Calculated properties

Measurements on Sc (P63/mmc) find a shear modulus of 29.1 GPa (α, close-packed hexagonal, 300 K), a Young's modulus of 74.4 GPa (α, 300 K), a Poisson's ratio of 0.279 (α), a C11 of 99.3 GPa (single crystal), a C12 of 45.7 GPa (α, hexagonal close-packed, single crystal, 293 K, adiabatic) and a C13 of 29.4 GPa (hcp, single crystal, 298 K). At the PBE+D3 level, hcp scandium (P63/mmc) shows a shear modulus (isotropic average) of 35.1 GPa, a polycrystalline elastic modulus E of 87.5 GPa, an isotropic Poisson's ratio of 0.248, a C11 of 108 GPa, a C12 of 39.4 GPa and a C13 of 29.1 GPa.
At the r2SCAN+rVV10 level, rock-salt ytterbium monoselenide (Fm-3m) shows a shear modulus (isotropic average) of 46.1 GPa, a polycrystalline elastic modulus E of 110 GPa, an isotropic Poisson's ratio of 0.193, a C11 of 160 GPa, a C12 of 9.6 GPa and a C13 of 9.6 GPa.